First-principles data

With LDA, we obtain for a bilayer of SnSSe (S-Sn-Se from the bottom) in AbC CbA stacking (sites lettered from the bottom, anions in capitals) (remark: not checked against measurements) a relative stacking energy (AbC AcB set to zero) of 86.93 meV per unit cell, an interlayer spacing d (between the facing atomic planes) of 3.697 angstrom and a dipole potential step (upper vacuum relative to lower vacuum) of 600.5 mV.
With HSE06-D3(BJ) on r2SCAN+rVV10 geometries, we obtain for a bilayer of SnSSe (S-Sn-Se from the bottom) on PtSe2 midway between AbC AcB and AbC BaC stacking (sites lettered from the bottom, anions in capitals, strained to a common lattice) (remark: not checked against measurements; sensitive to the layer spacing, which this method didn't relax) a relative stacking energy (AbC AcB set to zero) of 24.55 meV per unit cell.
Calculations on an antiparallel bilayer of CdI2-type CaBr2 midway between AbC AcB and AbC BaC stacking (stacking written from the bottom layer up, anion sites capitalized) with rev-vdW-DF2 (remark: not checked against measurements; sensitive to the choice of valence shells) yield a relative stacking energy (AbC AcB set to zero) of 14.38 meV per unit cell and an interlayer spacing d (between the facing atomic planes) of 3.290 angstrom.
With HSE06-D3(BJ) on r2SCAN+rVV10 geometries, we obtain for a bilayer of PtSSe (S-Pt-Se from the bottom) on PtS2 in AbC BaC stacking (sites lettered from the bottom, anions in capitals, strained to a common lattice) (remark: not checked against measurements; sensitive to the layer spacing, which this method didn't relax) a relative stacking energy (AbC AcB set to zero) of 2.70 meV per unit cell.
With rev-vdW-DF2, we obtain for a heterobilayer of HfSSe over HfSe₂, stacked AbC BaC, with atomic planes Se, Hf, S from the bottom up in the upper layer (stacking order: bottom → top, anions: uppercase, in-plane lattices: strained to match) (remark: not checked against measurements; sensitive to the choice of valence shells) a relative stacking energy (AbC AcB set to zero) of 2.27 meV per unit cell and an interlayer spacing d (between the facing atomic planes) of 3.117 angstrom.
With LDA, we obtain for a stack of two oppositely oriented CdI₂ monolayers in the AbC CbA arrangement (stacking written from the bottom layer up, anion sites capitalized) (remark: not checked against measurements) a relative stacking energy (AbC AcB set to zero) of 68.44 meV per unit cell and an interlayer spacing d (between the facing atomic planes) of 4.092 angstrom.
Calculations on a bilayer van der Waals heterostructure of CdCl₂ on SnSe₂ in the antiparallel AbC BaC configuration (stacking order: bottom → top, anions: uppercase, in-plane lattices: strained to match) with r2SCAN+rVV10 (remark: not checked against measurements) yield a relative stacking energy (AbC AcB set to zero) of 1.50 meV per unit cell, an interlayer spacing d (between the facing atomic planes) of 3.130 angstrom, a dipole potential step (upper vacuum relative to lower vacuum) of 71.7 mV, an interlayer shear mode frequency in the rigid-layer approximation of 14.7 1/cm, an out-of-plane rigid-layer mode frequency of 28.4 1/cm and a sheet density of electrons donated by the lower layer to the upper layer of -1.90 ×10¹² cm⁻².
With r2SCAN+rVV10, we obtain for a bilayer of ZrSSe (S-Zr-Se from the bottom) on ZrS2 with its upper layer shifted 5/6 of the cell's long diagonal from AbC CbA stacking (sites lettered from the bottom, anions in capitals, strained to a common lattice, AbC AcB is at 1/3) (remark: not checked against measurements) a relative stacking energy (AbC AcB set to zero) of 36.94 meV per unit cell, an interlayer spacing d (between the facing atomic planes) of 3.341 angstrom and a dipole potential step (upper vacuum relative to lower vacuum) of -56.9 mV.
With LDA, we obtain for a bilayer of ZrSSe (S-Zr-Se from the bottom) on PtSe2 in AbC BaC stacking (sites lettered from the bottom, anions in capitals, strained to a common lattice) (remark: not checked against measurements) a relative stacking energy (AbC AcB set to zero) of -22.56 meV per unit cell, an interlayer spacing d (between the facing atomic planes) of 2.859 angstrom, a dipole potential step (upper vacuum relative to lower vacuum) of -57.5 mV, an interlayer shear mode frequency in the rigid-layer approximation of 15.3 1/cm and an out-of-plane rigid-layer mode frequency of 34.2 1/cm.
Calculations on a SnSSe/SnSe₂ stack with the upper layer slid 1/6 of the long diagonal away from AbC CbA stacking, SnSSe uppermost in S-Sn-Se order from the bottom (heterostructure strained to a common lattice, labels start at the bottom plane, capital letters mark anions, AbC AcB stacking sits at 1/3) with r2SCAN+rVV10 (remark: not checked against measurements) yield a relative stacking energy (AbC AcB set to zero) of 54.08 meV per unit cell, an interlayer spacing d (between the facing atomic planes) of 3.524 angstrom and a dipole potential step (upper vacuum relative to lower vacuum) of 292.4 mV.
With r2SCAN+rVV10, we obtain for an AbC CbA antiparallel heterostructure with CdCl₂ as the upper layer and ZrSe₂ as the lower layer (stacking order: bottom → top, anions: uppercase, in-plane lattices: strained to match) (remark: not checked against measurements) a relative stacking energy (AbC AcB set to zero) of 66.28 meV per unit cell, an interlayer spacing d (between the facing atomic planes) of 3.705 angstrom and a dipole potential step (upper vacuum relative to lower vacuum) of 74.4 mV.
With HSE06-D3(BJ) on r2SCAN+rVV10 geometries, we obtain for an antiparallel bilayer of CdI2-type ZnBr2 on SnSe2 in AbC CbA stacking (stacking order: bottom → top, anions: uppercase, in-plane lattices: strained to match) (remark: not checked against measurements; sensitive to the layer spacing, which this method didn't relax) a relative stacking energy (AbC AcB set to zero) of 89.54 meV per unit cell.